{"compound": "O vacancy with added F near the amorphous HfO2/amorphous In3GaZn2O8 interface", "system": "distance from interface 2 into the amorphous In3GaZn2O8: 0.5 Å", "method": "r²SCAN", "remark": "one site in one model; shallow levels aren't counted", "stable charge across the gap of amorphous In3GaZn2O8 [e]": 1}
{"compound": "near-interfacial V_O in an amorphous Al2O3/In3GaZn2O8 bilayer, both layers amorphous", "system": "distance from interface 1 into the amorphous Al2O3: 5.2 Å", "method": "HISS", "remark": "one site in one model; shallow levels aren't counted; a nearby site is lower; a lower state of another sort isn't counted; a lower structure may be missing", "stable charge across the gap of amorphous In3GaZn2O8 [e]": 2}